DFT results

Crystal; Case; Theory; Remark; ΔEB(O 1s, initial state) with respect to the pristine-film O average [eV]; Initial-state chemical shift of the O 1s XPS binding energy from the same atom's defect-free value [eV]
low-density a-InGaZnO4 (ρ = 5.53 g/cm³); "O atom (bonded to 3 Ga; 3.60 Å from the defect) at an O vacancy (charge +2; the missing O was bonded to 3 In and 1 Ga; nearest metals Ga at 2.1 Å, In at 2.3 Å, In at 2.6 Å, In at 2.6 Å and Ga at 3.3 Å)"; DFT (r2SCAN); "not checked against measurements; a learned potential made the glass; includes a lasting rearrangement of the glass; without the cell's charged background, about 0.2 eV higher per unit of positive charge; with the core hole its sign may differ"; 0.13; -0.03
amorphous In-Ga-Zn oxide (In:Ga:Zn = 1:1:2); "O atom (bonded to 3 In and 1 Zn; 3.81 Å from the defect) at an O vacancy (charge 0; the missing O was bonded to 1 In, 1 Ga and 1 Zn; nearest metals Ga at 1.4 Å, In at 1.8 Å, Zn at 2.4 Å, Zn at 3.2 Å and Zn at 3.3 Å)"; DFT (r2SCAN); "not checked against measurements; a learned potential made the glass; with the core hole its sign may differ"; -0.10; 0.09
amorphous oxide with a metal composition of In:Ga:Zn = 2:1:1; "O atom (bonded to 2 Ga and 1 Zn; 3.00 Å from the defect) at an O vacancy (charge 0; the missing O was bonded to 2 In and 1 Ga; nearest metals Ga at 1.6 Å, In at 1.7 Å, In at 2.2 Å, Zn at 3.8 Å and In at 3.9 Å)"; DFT (r2SCAN); "not checked against measurements; a learned potential made the glass; with the core hole its sign may differ"; 0.31; -0.04
amorphous InZnO_x (In/Zn = 1/5); "O atom (bonded to 4 Zn; 2.62 Å from the defect) at an O vacancy (charge +2; the missing O was bonded to 4 Zn; nearest metals Zn at 1.7 Å, Zn at 2.1 Å, Zn at 2.9 Å, Zn at 2.9 Å and Zn at 3.0 Å)"; DFT (r2SCAN); "not checked against measurements; a learned potential made the glass; without the cell's charged background, about 0.2 eV higher per unit of positive charge; with the core hole its sign may differ"; 0.04; 0.05
amorphous InGaO_x (In/Ga = 1/1); "O atom (bonded to 3 In; to 3 In and 1 Ga without the defect; 3.84 Å from the defect) at an O vacancy (charge +2; the missing O was bonded to 3 In; nearest metals In at 1.9 Å, In at 2.3 Å, In at 2.4 Å, In at 3.1 Å and Ga at 3.2 Å)"; DFT (r2SCAN); "not checked against measurements; a learned potential made the glass; without the cell's charged background, about 0.2 eV higher per unit of positive charge; with the core hole its sign may differ"; -0.05; -0.10
amorphous Ga2O3; "O atom (bonded to 3 Ga; 2.83 Å from the defect) (the lower in shift of 2 such) at an O vacancy holding one H (charge +1; as H on metal; the missing O was bonded to 3 Ga; nearest metals Ga at 1.8 Å, Ga at 2.0 Å, Ga at 2.9 Å, Ga at 3.0 Å and Ga at 3.4 Å)"; DFT (r2SCAN); "not checked against measurements; a learned potential made the glass; without the cell's charged background, about 0.2 eV higher per unit of positive charge; with the core hole its sign may differ"; -0.12; 0.07
amorphous oxide with a metal composition of In:Ga:Zn = 5:1:6; "O atom (bonded to 1 In and 2 Zn; 3.36 Å from the defect) at an O vacancy holding one H (charge +1; as H on metal; the missing O was bonded to 1 In, 1 Ga and 1 Zn; nearest metals Ga at 1.8 Å, In at 2.0 Å, Zn at 2.8 Å, In at 3.4 Å and Zn at 3.7 Å)"; DFT (r2SCAN); "not checked against measurements; a learned potential made the glass; without the cell's charged background, about 0.2 eV higher per unit of positive charge; with the core hole its sign may differ"; -0.13; 0.18
amorphous form of In2O3; "O atom (bonded to 4 In; 2.66 Å from the defect) at an O vacancy (charge 0; the missing O was bonded to 4 In; nearest metals In at 1.6 Å, In at 2.1 Å, In at 2.1 Å and In at 2.7 Å)"; DFT (r2SCAN); "not checked against measurements; a learned potential made the glass; it may ionize in a larger cell; with the core hole its sign may differ"; 0.38; 0.24
amorphous In-Ga-Zn oxide (In:Ga:Zn = 4:1:1); "O atom (bonded to 3 In; 2.99 Å from the defect) at an O vacancy holding one H (charge -1; as H on metal; the missing O was bonded to 2 In and 1 Ga; nearest metals In at 1.7 Å, In at 1.8 Å, In at 2.1 Å, In at 3.0 Å and In at 3.6 Å)"; DFT (r2SCAN); "not checked against measurements; a learned potential made the glass; it may ionize in a larger cell; metals trap two of the electrons, and in HSE06 such forms are almost never as stable as charge +1; without the cell's charged background, about 0.2 eV higher per unit of positive charge; with the core hole its sign may differ"; -0.51; -0.04